vdW-DF3-opt2 gives BN in #42 (+5.4% [001]/[010] shear strain) an energy relative to the unstrained cell of -0.302 meV/atom and a shear stress of -0.194 GPa.
PET-OMAD-S (machine-learned potential) gives rock-salt TaC (+0.75% [001]/[110] shear strain) an energy relative to the unstrained cell of 0.215 meV/atom and a shear stress of 0.816 GPa.
PET-MAD-S 1.6 (machine-learned potential) predicts that coloradoite (HgTe) (-0.5% uniaxial strain parallel to [110]) has an energy relative to the unstrained cell of 0.082 meV/atom and a uniaxial stress, positive in tension of -0.181 GPa.
PBEsol gives 2H-InAs (-1.6% uniaxial strain parallel to [0001]) an energy relative to the unstrained cell of 2.140 meV/atom and a uniaxial stress, positive in tension of -1.497 GPa.
rMS-RPBEl gives InAlPAs in Pmm2 (-0.75% uniaxial strain along [001]) an energy relative to the unstrained cell of 0.437 meV/atom and a uniaxial stress, positive in tension of -0.535 GPa.
rVV10 predicts that Hf3Pt2SSe9 in #156 (+1% uniaxial strain parallel to [1-100]) has an energy relative to the unstrained cell of 0.816 meV/atom and a uniaxial stress, positive in tension of 1.083 GPa.
PET-OMat-S (machine-learned potential) predicts that Y2CN2O2 in #194 (+1.5% uniaxial strain parallel to [0001]) has an energy relative to the unstrained cell of 1.741 meV/atom and a uniaxial stress, positive in tension of 2.652 GPa.
WC predicts that cubic BAs (+1% uniaxial strain parallel to [001]) has an energy relative to the unstrained cell of 0.930 meV/atom and a uniaxial stress, positive in tension of 2.485 GPa.
r²SCAN predicts that pyroxene-type BiGaO3 (-1.2% uniaxial strain parallel to [001]) has an energy relative to the unstrained cell of 0.441 meV/atom and a uniaxial stress, positive in tension of -0.848 GPa.
MACE-MPA-0 (machine-learned potential) predicts that CsAcTeSe in #160 (-1% uniaxial strain parallel to [11-20]) has an energy relative to the unstrained cell of 0.565 meV/atom and a uniaxial stress, positive in tension of -0.415 GPa.
WC predicts that wurtzite ZnS in #186 (-4.5% uniaxial strain parallel to [1-100]) has an energy relative to the unstrained cell of 11.62 meV/atom and a uniaxial stress, positive in tension of -4.101 GPa.
r²SCAN predicts that Ga3Al2Bi3Sb2 in #5 (under biaxial strain of +2.4% in the (001) plane) has an energy relative to the unstrained cell of 9.221 meV/atom and a mean in-plane stress, positive in tension of 1.980 GPa.